DFT results

[r²SCAN+D4] AgIO3 in R3m: ε_s = 11.9
[DFT (PBEsol)] Mg2ZnCdPt2O8 in Imm2, +1% uniaxial strain along [010], other dimensions held (remark: doubtful): ε_s = 10.6
[DFT (PBEsol)] RbMgTeI in P3m1: ε_s = 6.8
[DFT (PBEsol)] Y2Sc2InN5 in Immm (remark: doubtful): ε_s = 76.4
[DFT (r2SCAN)] Li2CdSiS2Te2 in Fmm2 (remark: doubtful): ε_s = 9.1
[DFT (r2SCAN)] CuPbAsO4 in P-1: ε_s = 12.9
[DFT (r2SCAN)] ZnTiF6 in Fm-3m, -3% biaxial strain in the (001) plane: ε_s = 9.7
[DFT (r2SCAN)] ScAgS2 in R-3m: ε_s = 11.5
[DFT (PBEsol)] NaLuO2 in P63/mmc, at 2 GPa: ε_s = 14.1
[r²SCAN+D3(BJ)-ATM] Li2CdI4 in P-42m, -1.2% biaxial strain in the (001) plane: ε_s = 5.6
[DFT (PBEsol)] BeZn4S5 in R3m: ε_s = 8.8
[DFT (PBEsol)] ordered Cs0.5Rb0.5BrF in I4mm, at 4 GPa: ε_s = 7.3
[DFT (PBEsol)] In2AlGaSe6 in P1, at 2 GPa (remark: doubtful): ε_s = 12.5
[DFT-LDA] KNaRbIrH6 in F-43m: ε_s = 16.7
[DFT (PBEsol)] zinc-blende ZnS: ε_s = 9.0 [observed: static permittivity = 8.5 (zincblende)]
[DFT (PBEsol)] Ag2ZnSiS4 in Pmn21, +2% biaxial strain in the (001) plane, other dimensions held (remark: doubtful): ε_s = 9.6
[DFT (r2SCAN)] LaAuO2 in R-3m, at 4 GPa: ε_s = 12.0
[DFT (PBEsol)] ordered ZnS0.4Te0.6 in I-4m2 (remark: doubtful): ε_s = 11.1
[DFT (r2SCAN)] NaAlSnTeSe3 in P1, at 2 GPa: ε_s = 8.6
[DFT (PBEsol)] Na3Li3TePo2 in Imm2, +2.25% uniaxial strain along [001]: ε_s = 9.4
[DFT (r2SCAN)] CdScAsSe in R3m: ε_s = 11.3
[r²SCAN+D3(BJ)-ATM] LiAsF6 in Fm-3m: ε_s = 4.9
[DFT (r2SCAN)] baddeleyite-type NbNO, +1.5% biaxial strain in the (010) plane: ε_s = 29.8
[DFT (PBEsol)] BeCd3Se4 in I-42m (remark: doubtful): ε_s = 10.7
[DFT (PBEsol)] Li2ZnGeSe4 in I-42m (remark: doubtful): ε_s = 9.1
[N12] CuBC4N4 in P-43m, -2.4% biaxial strain in the (111) plane: ε_s = 3.2
[LDA+U] LiAg3TiSe4 in P-43m: ε_s = 11.2
[DFT (PBEsol)] ordered In0.8Al0.2P in Imm2 (remark: doubtful): ε_s = 13.3
[DFT (PBEsol)] NaMg2AlS4 in I-42m, -1.2% biaxial strain in the (100) plane: ε_s = 6.9
[DFT (PBEsol)] Sc3In3GaN7 in R3m (remark: doubtful): ε_s = 51.6
[DFT (r2SCAN)] orthorhombic BaSi2 in Pnma, +1% uniaxial strain along [001] (remark: doubtful): ε_s = 17.4
[r²SCAN+D3(BJ)] ordered Mg0.6Zn0.4Se in I-4m2, +3% uniaxial strain along [110]: ε_s = 7.7